First-principles data

[LAK on r2SCAN geometries] a-Ga-Zn-O (cation ratio Ga:Zn = 1:5), Zn atom (bonded to 4 O at 1.94 to 2.03 Å) (the lower in coupling of 2 such), non-defective cell, melt-quench realization 7 (remark: such values missed their lab check; a learned potential made the glass): C_Q (e²qQ/h) of ⁶⁷Zn = 16.3 MHz
[HSE06 on r2SCAN geometries] a-In–Ga–Zn–O with cation ratio In:Ga:Zn = 2:1:3, Zn atom (bonded to 4 O; 3.17 Å from the defect) at an O vacancy with one H 2.6 Å away (charge -1; as H on metal; the missing O was bonded to 3 In and 1 Zn; the metals nearest to the vacant site are In at 1.8 Å, Zn at 2.3 Å, In at 2.3 Å, In at 2.6 Å and Zn at 2.8 Å) (remark: such values missed their lab check; a learned potential made the glass; it may ionize in a larger cell; metals trap two of the electrons, and in HSE06 such forms are almost never as stable as charge +1): C_Q (e²qQ/h) of ⁶⁷Zn = 24.3 MHz
[r2SCAN with semicore states] a-Ga-Zn-O (cation ratio Ga:Zn = 1:2), Zn atom (bonded to 4 O at 1.88 to 2.21 Å), non-defective cell, melt-quench realization 5 (remark: such values missed their lab check; a learned potential made the glass): C_Q (e²qQ/h) of ⁶⁷Zn = 32.8 MHz
[LAK on r2SCAN geometries] a-In-Zn-O (cation ratio In:Zn = 1:2), Zn atom (bonded to 4 O; 3.80 Å from the defect) at interstitial H (charge -1; as H on metal; nearest metals Zn at 1.6 Å, Zn at 1.9 Å, In at 2.2 Å, Zn at 3.0 Å and In at 3.4 Å) (remark: such values missed their lab check; a learned potential made the glass; usually not the lowest form at this charge): C_Q (e²qQ/h) of ⁶⁷Zn = -30.0 MHz
[LAK on r2SCAN geometries] a-In-Zn-O (cation ratio In:Zn = 1:3), Zn atom (bonded to 5 O; to 4 O without the defect; 3.83 Å from the defect) at an O vacancy with one H 3.7 Å away (charge -1; as H on metal; the missing O was bonded to 4 Zn; the metals nearest to the vacant site are Zn at 1.3 Å, Zn at 1.7 Å, Zn at 1.7 Å, Zn at 2.8 Å and In at 3.3 Å) (remark: such values missed their lab check; a learned potential made the glass; it may ionize in a larger cell; metals trap two of the electrons, and in HSE06 such forms are almost never as stable as charge +1; includes a lasting rearrangement of the glass): C_Q (e²qQ/h) of ⁶⁷Zn = -10.9 MHz
[r2SCAN with semicore states] a-In–Ga–Zn–O with cation ratio In:Ga:Zn = 1:3:6, Zn atom (bonded to 4 O at 1.93 to 2.02 Å) (the lower in coupling of 2 such), non-defective cell, melt-quench realization 7 (remark: such values missed their lab check; a learned potential made the glass): C_Q (e²qQ/h) of ⁶⁷Zn = 10.4 MHz
[HSE06 on r2SCAN geometries] amorphous Ga-Zn oxide (Ga:Zn = 1:1), Zn atom (bonded to 4 O and 1 H; to 4 O without the defect; 1.79 Å from the defect) at interstitial H (charge -1; as H on metal; nearest metals Zn at 1.6 Å, Zn at 1.8 Å, Ga at 3.1 Å, Ga at 3.1 Å and Zn at 3.3 Å) (remark: such values missed their lab check; a learned potential made the glass; usually not the lowest form at this charge): C_Q (e²qQ/h) of ⁶⁷Zn = 5.1 MHz
[LAK on r2SCAN geometries] a-In-Zn-O (cation ratio In:Zn = 1:5), Zn atom (bonded to 4 O at 1.88 to 2.17 Å) (the lower in coupling of 2 such), non-defective cell, melt-quench realization 4 (remark: such values missed their lab check; a learned potential made the glass): C_Q (e²qQ/h) of ⁶⁷Zn = -37.6 MHz